DFT results

Crystal  Space group  System  Method  Remark  Result
Zr  P6₃/mmc  under (0001)[2-1-10] shear, all other stress components relaxed  r²SCAN  -  effective elastic constant of the slowest sound wave at shear strain γ = 15.8% 4.8 GPa
NiAl  Pm-3m  constant hydrostatic P = −2 GPa, (110)[001] shear, other σ_ij relaxed, stress and strain referenced to the state under P alone  r²SCAN  past the first instability in r2SCAN  effective elastic constant of the slowest sound wave at shear strain γ = 21% -2.5 GPa